1. rhombohedral CsIrF6 (space group R-3m), under uniaxial strain of +1.5% in the [0001] direction: r²SCAN average Poisson strain -0.134 %
2. hexagonal CaMgGe (space group P-62m), under uniaxial strain of +2.4% in the [0001] direction: r²SCAN average Poisson strain -0.450 %
3. tetragonal MnPt7 (space group I4/mmm), under uniaxial strain of +1.5% in the [110] direction: GGA-PBEsol average Poisson strain -0.515 %
4. hexagonal CaNiSi2 (space group P63/mmc), under uniaxial strain of +2% in the [0001] direction: r²SCAN average Poisson strain -0.231 %
5. CdI2-type hafnium(IV) selenide, under uniaxial strain of +1.5% in the [0001] direction: HSE06+D3 average Poisson strain -0.032 %
6. tetragonal Sr6AgIn (space group I4/mmm), under uniaxial strain of -0.75% in the [110] direction: r²SCAN average Poisson strain 0.230 %
7. trigonal In3N2Sb (space group P31m), under uniaxial strain of +1% in the [0001] direction: r²SCAN average Poisson strain -0.298 %
8. trigonal Hf2CoCu3Al2 (space group P3m1), under uniaxial strain of +1.6% in the [11-20] direction: r²SCAN average Poisson strain -0.419 %
9. rhombohedral GaIn4AsSb4 (space group R3m), under uniaxial strain of +1.5% in the [0001] direction: r²SCAN average Poisson strain -0.343 %
10. trigonal Ti3VC2P2 (space group P-3m1), under uniaxial strain of +1.2% in the [0001] direction: r²SCAN average Poisson strain -0.373 %
11. tetragonal Ti3Cu4 (space group I4/mmm), under uniaxial strain of -2.4% in the [001] direction: r²SCAN average Poisson strain 0.829 %
12. tetragonal sodium lanthanum titanate (space group P4/mmm), under uniaxial strain of +0.8% in the [110] direction: r²SCAN average Poisson strain -0.206 %
13. Zr3Co2Cu3 (space group P-62m), -1.5% uniaxial strain along [0001]: r²SCAN average Poisson strain 0.597 %
14. rhombohedral LaAlS3 (space group R-3c), under uniaxial strain of +1.5% in the [1-100] direction: HSE average Poisson strain -0.423 %
15. SnC (space group P63mc), -0.8% uniaxial strain along [11-20]: r²SCAN average Poisson strain 0.163 %
16. hexagonal tungsten silicide (space group P6222), under uniaxial strain of -1% in the [0001] direction: r²SCAN average Poisson strain 0.284 %
17. tetragonal Cs2FeBrF6 (space group I4/mmm), under uniaxial strain of +1.2% in the [110] direction: r²SCAN average Poisson strain -0.185 %
18. tetragonal Ba2TaO4 (space group I4/mmm), under uniaxial strain of +1.6% in the [001] direction: r²SCAN average Poisson strain -0.352 %
19. Hf3B2N (space group P-3m1), -2.4% uniaxial strain along [0001]: r²SCAN average Poisson strain 0.628 %
20. trigonal Ti2SnS3Se3 (space group P3m1), under uniaxial strain of -1.5% in the [1-100] direction: r2SCAN+rVV10 average Poisson strain 0.365 %
21. tetragonal Nb5Ir4Pd (space group P4/mmm), under uniaxial strain of -1% in the [001] direction: r²SCAN average Poisson strain 0.312 %
22. rhombohedral Al6Si5 (space group R-3c), under uniaxial strain of +1% in the [0001] direction: HSE average Poisson strain -0.226 %
23. hexagonal Y2SnC (space group P63/mmc), under uniaxial strain of -2.4% in the [11-20] direction: r²SCAN average Poisson strain 0.512 %
24. Mn3P (space group I-4), +1.6% uniaxial strain along [001]: GGA-PBEsol average Poisson strain -0.448 %
25. trigonal Fe2Co9Pd (space group P3m1), under uniaxial strain of +2% in the [0001] direction: GGA-PBEsol average Poisson strain -0.416 %
26. tetragonal TaMo7 (space group P4/mmm), under uniaxial strain of -0.8% in the [110] direction: r²SCAN average Poisson strain 0.193 %
27. hexagonal Fe3Sn (space group P63/mmc), under uniaxial strain of +1% in the [1-100] direction: GGA-PBEsol average Poisson strain -0.289 %
28. trigonal Ta3Nb2CrC6 (space group P3m1), under uniaxial strain of -1.5% in the [1-100] direction: GGA-PBEsol average Poisson strain 0.394 %
29. CrPt4Ni3 (space group I4/mmm), -2.4% uniaxial strain along [001]: GGA-PBEsol average Poisson strain 0.854 %
30. tetragonal Pd9CuSn2 (space group P4/mmm), under uniaxial strain of +1% in the [110] direction: r²SCAN average Poisson strain -0.397 %
31. rhombohedral Ta3WB3 (space group R3m), under uniaxial strain of +0.75% in the [0001] direction: r²SCAN average Poisson strain -0.242 %
32. chalcopyrite zinc tin diarsenide, under uniaxial strain of +1.6% in the [110] direction: HSE average Poisson strain -0.381 %